Calculated properties

Calculations on gaseous BH2(AsH3) (name: (arsine)dihydridoboron) with binary-encounter-Bethe (BEB) theory on G0W0 levels//ωB97X-D3(BJ) (remark: not checked against measurements) yield a total ionisation cross section σ_ion for 50 eV electrons of 8.76 Å², a total ionisation cross section σ_ion for 70 eV electrons of 8.71 Å², a total ionisation cross section σ_ion for 100 eV electrons of 8.03 Å², a total ionisation cross section σ_ion for 200 eV electrons of 5.88 Å², a total ionisation cross section σ_ion for 500 eV electrons of 3.25 Å² and a total ionisation cross section σ_ion for 1000 eV electrons of 1.92 Å².

Calculations on monoclinic (P21/c) ZrO2 with Al on 12.5% of the cation sites and compensating vacancies on 3.12% of the O sites (clamped to the polar phase's (001) plane at 0% biaxial strain, in its own lowest orientation, one quasi-random Zr28Al4O62 cell) with DFT (LDA) (remark: not checked against measurements) yield a smallest of the three pseudocubic lattice parameters of 4.984 Å, a pseudocubic lattice parameter bpc, with apc ≤ bpc ≤ cpc of 5.170 Å and a longest pseudocubic axis of 5.202 Å.

Calculations on a single HfSe2 sheet on a polar monolayer Ga2Se3 substrate of the α-In2Se3 structure type (1×1 on 1×1 cells, the polar layer strained to fit, as the polar layer's dipole switches from away from HfSe2 to toward it) with rev-vdW-DF2 (remark: not checked against measurements; rough, as the gap is nearly or fully closed) yield a change in the vacuum electrostatic potential offset V_top − V_bottom of 1.931 V.

Calculations on Ti-substituted Pca2₁ ZrO2, 12.5% of cation sites (clamped to the polar phase's (001) plane at +2% biaxial strain, in its own lowest orientation, one quasi-random Zr28Ti4O64 cell) with DFT (LDA) (remark: not checked against measurements) yield an energy relative to the polar o-phase (Pca2_1) film of -11.0 meV per formula unit.

With harmonic transition-state theory on optB88-vdW//rev-vdW-DF2, we obtain for the Rh(CO)2* → Rh(CO)* + CO* step on a mixed Al/Rh-terminated RhAl(110) slab carrying 5.9 co-adsorbed Al(CH3) per nm² (1.01 nm² cell) (remark: the same calculation in rev-vdW-DF2 missed its lab check on clean surfaces' barriers; the layer rearranges into a higher form than its reference, and a lower one may exist; the saddle has no imaginary mode on a rigid slab) a log10(k_rev/s⁻¹) at 300 °C, per site at unit coverages of 2.6.

Calculations on Ni(Y) in cubic Y2O3 (on the Y site with 6 O neighbours at a mean 2.28 Å, net spin 1 μB at charge -2 and 0 μB at charge -3, in a metastable form at charge -3) with hybrid DFT (HSE06) (remark: it has rearranged away from the named sites; a lower electronic state was found; one charge would lose its carrier to a band; one vibration describes it poorly; the host also self-traps holes; such values missed their lab check) yield a PL band width W(0 K) for hole capture by the -3 state of 0.45 eV.

Calculations on the C(N)-Ca(Al) associate in wurtzite AlN (charge +1, spin 1/2, about Cs symmetry, nucleus: Al with 4 N at 1.85 to 1.91 Å, 1.91 Å from the atom with the most spin, mean of 2 alike) with r²SCAN on HSE06 geometries (remark: this charge is never the stable one; the isotropic part lacks core polarization) yield an a_iso(²⁷Al) of -26.1 MHz and a ²⁷Al dipolar hyperfine coupling b (A∥ = a_iso + 2b) of 0.62 MHz.

Calculations on the elementary step Si3H8* → SiH3SiHSiH3* + H* on the Co/Si-terminated CoSi(100) surface precovered by 1.3 iPr-amd nm⁻² (1.56 nm² cell, iPr-amd: N,N'-diisopropylacetamidinate) with optB88-vdW//rev-vdW-DF2 (remark: not checked against measurements; an adsorbate has partly split; an adsorbed state may be short-lived; it may split as it lands) yield a reaction energy E_rxn, non-interacting separate adsorbates of 0.20 eV.

With LAK on r²SCAN geometries, we obtain for a Zn atom (bonded to 4 O; 3.91 Å from the defect) at interstitial H (charge -1; as H on metal; nearest metals Zn at 1.9 Å, In at 1.9 Å, Zn at 1.9 Å, Zn at 3.2 Å and Zn at 3.2 Å) in indium zinc oxide (amorphous, 1 In per 2 Zn) (remark: such values missed their lab check; a learned potential made the glass; usually not the lowest form at this charge; includes a lasting rearrangement of the glass) a ⁶⁷Zn quadrupole coupling constant (C_Q) of 24.4 MHz.

With PBEsol ΔSCF on r²SCAN+rVV10 geometries, we obtain for a C atom (bonded to 3 H and N; one of 8 alike) of intact adsorbed Zr(NMe2)4 on bare (100) face of TiN (coverage 0.86 per nm²) (remark: not checked against measurements; the hole is probably overscreened in this small cell) a core-level C 1s binding-energy shift (relative to C bonded to 3 H and N in gaseous Zr(NMe2)4, a mean over 8 such atoms, after adding the adsorbate-free surface's work function) of -1.52 eV.

With r²SCAN+rVV10, we obtain for the reaction NH3(g) → NH2* + H* (dissociative adsorption; NH2 goes to the Ge atom and H to the Sn atom) at the two atoms of one dimer (bare Ge and bare Sn) on otherwise H-covered Ge(001)-2×1 (2.56 nm² cell) (remark: this method missed its lab check on barriers) a ΔE‡ (from the adsorbed state) of 1.57 eV, a transition-state energy relative to the separated reactants of 0.42 eV and a reverse reaction barrier of 1.18 eV.

With r²SCAN+rVV10, we obtain for the removal of one surface atom as Nb(g) on Nb(110) slab, initially bare, with N surface coverage of 19.6 atoms per square nanometre (0.92 nm² cell) (remark: not checked against measurements; an upper bound) an E_rem, lowest value among the sites found, any ligands sourced from the surface of 7.60 eV.

Calculations on the gas-phase ligand exchange WBr5 + SiH3N(CH3)2 → W(N(CH3)2)Br4 + SiH3Br with transition-state theory with Eckart tunneling on PW6B95-D3(BJ)//ωB97X-D3(BJ) (ωB97X-V for some structures) (remark: not checked against measurements; overstated, as the saddle lies below the reactants; strong spin-orbit coupling is left out) yield a log₁₀ of the second-order rate constant (cm³ molecule⁻¹ s⁻¹) in the infinite-pressure limit at 100 °C of -17.4, a log₁₀ of the second-order rate constant (cm³ molecule⁻¹ s⁻¹) in the infinite-pressure limit at 200 °C of -17.3, a log₁₀ of the second-order rate constant (cm³ molecule⁻¹ s⁻¹) in the infinite-pressure limit at 300 °C of -17.2 and a log₁₀ of the second-order rate constant (cm³ molecule⁻¹ s⁻¹) in the infinite-pressure limit at 400 °C of -17.1.

Calculations on a surface W atom (bonded to 10 W, and to N of the adsorbate; 0.1 Å above the adsorbate-free surface's top heavy atom; one of 4 alike) beside the adsorbed product of the step Ti(NMe2)3* → Ti(NMe2)2* + NMe2* (earlier: Ti(NMe2)4 dissociates at its bond to NMe2) on bare W(110) slab (coverage 0.88 per nm²) with r²SCAN on r²SCAN+rVV10 geometries (remark: the product may have lower forms) yield a Bader charge on W in the ground state of 0.26 e, a Q_Bader of W (final state, incl. core-hole charge) of -0.31 e and a highest minus lowest initial-state W 4f7/2 core-level shift (CLS) among like atoms of 0.11 eV.

With PBE0-D3(BJ) on r²SCAN+rVV10 geometries, we obtain for the reaction Si-O + HBr → Si-Br + H-O of one molecule with one Si-O bond in vitreous Hf2Si2O5N2 (at one 1.67 Å bond picked as typical, with the attacked Si bonded to 2 O and 2 N, and the leaving O to 2 Si at an angle of 129° to the bond) (remark: barely checked against measurements; a learned potential made the glass; other bonds change too; probably about 0.2 eV too low, to judge by coupled cluster on molecules; the search is unsure in glasses with a metal; the highest of 2 saddles) a saddle-point energy (isolated molecule + pristine glass taken as zero) of 1.90 eV.

Calculations on the first transition state in the aqueous cleavage of the Si-H bond of SiH2(OH)-H by HF2⁻ (3 further explicit waters, etchant at 1 mol/L, associative path; at this point: Si-F forms) with ωB97M-V/SMD//B3LYP-D4 yield a Wiberg bond index (WBI) for the Si-H bond to the departing group of 0.90, a central Si atomic charge (IAO) of 1.03 e, an IAO atomic charge on the departing H atom of -0.20 e and a WBI(Si–F, forming) of 0.19.

Calculations on a freestanding 1.18-nm-thick (110)-oriented thin film of orthorhombic HfSi2 (space group Cmcm) (20 atomic layers, both faces Si-terminated and cut 0.38 Å above the next Si layer, 300 K, current along [1-10]) with DFT (r2SCAN) (remark: not checked against measurements) yield a width-normalized ballistic conductance of 3.17 G₀/nm, a conductance per unit cross-section in the ballistic limit of 0.208 ×10¹⁵ S/m², a ballistic conductance per unit area normalised by its bulk value of 0.855 and a ratio of electrical conductivity to that of the bulk for a common constant relaxation time of 0.552.

With r²SCAN molecular dynamics, we obtain for a recoiling N atom in GaN (space group P63mc) (wurtzite structure, bonded to 4 Ga, 192-atom cell at 0 K, kicked along [0.45 -1 0.55 0.56], 32° from pointing at a bonded neighbour, on a line that passes 1.0 Å from the Ga atom 1.6 Å ahead, one trajectory after a recoil of 15.7 eV) an instantaneous KE of the primary recoil (t = 294.04 fs) of 0.09 eV and an instantaneous KE of the primary recoil (t = 439.57 fs) of 0.02 eV.

Calculations on Ca(Ge) in zinc blende GeSi (space group F-43m) with DD-RSH-CAM yield a q_max (stable charge states) of 1 e.

Calculations on polar Pca2₁ HfO2 with cation-site fractions of 6.25% Sr and 12.5% Nb (stress-free, one quasi-random Hf26Nb4Sr2O64 cell, single domain, axis 1 the long one and 3 along the polarization as counted from fluorite) with hybrid DFT (HSE06) (remark: not checked against measurements) yield a C11 of 267 GPa, a C22 of 374 GPa, a C33 of 383 GPa, a C23 of 122 GPa, a C13 of 74 GPa and a C12 of 101 GPa.

With HSE06 on r²SCAN geometries, we obtain for a Ga atom (bonded to 5 O; 2.72 Å from the defect) at an O vacancy with one H 2.1 Å away (charge -1; as H on metal; the missing O was bonded to 2 Ga and 1 Zn; the metals nearest to the vacant site are Ga at 1.6 Å, Zn at 1.9 Å, Ga at 1.9 Å, Ga at 2.7 Å and Zn at 3.4 Å) in amorphous In-Ga-Zn oxide (In:Ga:Zn = 2:1:1) (remark: such values missed their lab check; a learned potential made the glass; it may ionize in a larger cell; metals trap two of the electrons, and in HSE06 such forms are almost never as stable as charge +1) a ⁷¹Ga quadrupolar coupling constant C_Q of 9.5 MHz.

With PBE0-D3(BJ)/SMD//B3LYP-D4, we obtain for the aqueous reaction NH2OH + H15FOSi10 (SMILES O[Si]1(F)[SiH]2[SiH2][SiH]3[SiH2][SiH]([SiH2]2)[SiH2][SiH]1[SiH2]3) → H18FNO2Si10 (SMILES NO[Si](O)(F)[SiH]1[SiH2][SiH]2[SiH2][SiH2][SiH2][SiH]([SiH2]2)[SiH2]1) (undissociated molecules at 1 mol/L in pure water, no explicit solvent) (remark: checked against only a few measurements) a Gibbs free energy of reaction at 25 °C of -46.0 kJ mol⁻¹.

With PBE0-D4//rev-vdW-DF2, we obtain for the solid phase of Er(iPr-guan)3 (molecular crystal, space group P-1, 2 formula units per primitive cell) (remark: the same calculation in rev-vdW-DF2 missed its lab check on differences between like compounds) an enthalpy of sublimation at 298 K of 115.5 kJ mol⁻¹.

With DFT (r2SCAN), we obtain for aluminum-doped tetragonal Hf0.75Zr0.25O2 (space group P42/nmc) with Al on 6.25% of its cation sites and compensating vacancies on 1.56% of its O sites (stress-free, one quasi-random Hf23Zr7Al2O63 cell) (remark: not checked against measurements; the tetragonal cell is distorted, and is tetragonal only on average) a smallest of the three pseudocubic lattice parameters of 5.062 Å, a pseudocubic lattice parameter bpc, with apc ≤ bpc ≤ cpc of 5.066 Å and a longest pseudocubic axis of 5.193 Å.

Calculations on the gas-phase ion-pair formation e⁻ + MgCp(CF3) → MgCp⁺ + CF3⁻ + e⁻ with ωB97M-V//ωB97X-D3(BJ) (remark: not checked against measurements) yield a thermochemical threshold Eth(0 K) of 7.74 eV.

With rev-vdW-DF2, we obtain for the band of the symmetric C-H stretch of CH3 bonded to C (3 modes per cell) at the reacting site after the step Si-H* + Hf(NEtMe)4 → Si-Hf(NEtMe)3* + HNEtMe on Si(111) with 100% of its topmost atoms present as Si–H (one H each) (1.2 nm² cell) (remark: not checked against measurements; the product may have lower forms) an infrared intensity per cell for polarization perpendicular to the surface of 0.1 km/mol.

Calculations on an O atom (bonded to 1 In and 2 Ga; 3.46 Å from the defect) at an O vacancy holding two H (charge +2; as one H on metal and a hydroxyl; the missing O was bonded to 3 Ga; nearest metals Ga at 1.8 Å, Ga at 2.3 Å, Ga at 2.7 Å, Ga at 3.0 Å and Ga at 3.0 Å) in indium gallium oxide (amorphous, 1 In per 2 Ga) with DFT (r2SCAN) (remark: not checked against measurements; a learned potential made the glass; without the cell's charged background, about 0.2 eV higher per unit of positive charge; with the core hole its sign may differ) yield an initial-state O 1s core-level shift (CLS) from the mean O binding energy in the defect-free film of -0.19 eV and an initial-state contribution to the O 1s binding energy shift, referenced to the same atom with no defect present of -0.07 eV.

With DFT (r2SCAN), we obtain for an O atom (bonded to 4 Zn at 1.94 to 1.96 Å) in gallium zinc oxide (amorphous, 1 Ga per 5 Zn) (defect-free, quenched sample 6) (remark: such values missed their lab check; a learned potential made the glass) a ¹⁷O quadrupole coupling C_Q (eQV_zz/h) of -1.73 MHz and an asymmetry ηQ of the quadrupole coupling tensor of 0.10.

Calculations on a shorted capacitor of tetragonal (P4mm) PbZr0.5Ti0.5O3 (001) between Cr(001) electrodes (17 cation planes thick, ending in PbO, ordered alloy, bcc Cr strained to fit the film, abrupt single-domain model) with HSE06 band edges on the r²SCAN+rVV10 line-up (remark: this method missed its lab check; sensitive to spin; a band edge is near the Fermi level in r2SCAN+rVV10, so carriers may spill into the film; electrons in the film probably pin an interface's barrier) yield a Schottky barrier for electrons ΦBn (P away from the contact) of 0.39 eV, an electron injection barrier at the electrode to which the polarization points of 0.59 eV, a φBp at the interface where P points from the electrode into the film of 3.15 eV and a depth of the valence-band maximum below the electrode Fermi level (P toward the interface) of 2.94 eV.

Calculations on Cr(i) in wurtzite BeO with DFT (r2SCAN) (remark: may be far off, from a poor partition) yield a QTAIM charge of the Cr atom with the defect in the +4 charge state of 2.01 e, a QTAIM charge of the Cr atom with the defect in the +3 charge state of 1.77 e, a QTAIM charge of the Cr atom with the defect in the +2 charge state of 1.25 e, a QTAIM charge of the Cr atom with the defect in the +1 charge state of 0.64 e, a QTAIM charge of the Cr atom with the defect in the -2 charge state of -1.35 e and a QTAIM charge of the Cr atom with the defect in the -3 charge state of -0.34 e.

Calculations on a slab model of the antipolar orthorhombic Pbca ZrO2 (201) surface (free-standing, 12 cation layers) (indexed on a 10.1 × 5.3 × 5.1 Å cell, bare) with PBEsol on r²SCAN+rVV10 geometries (remark: not checked against measurements) yield an E_surf (mean of both faces) of 1.44 J/m^2, a total energy relative to the bulk m-phase (P21/c) of 323.4 meV per cation, a parent-crystal ΔE vs. bulk monoclinic (P21/c) of 41.0 meV per cation and an abs(E_vac(top face) − E_vac(bottom face)) of 0.00 eV.

With r²SCAN on r²SCAN+rVV10 geometries, we obtain for an O atom (bonded to Mo, and to In of the surface) of intact adsorbed MoO2Cl2 on C-type (bixbyite) In2O3(111) without adsorbates (coverage 0.56 per nm²) (remark: at best metastable, as a reacted form is lower) a Bader charge on O in the ground state of -0.92 e.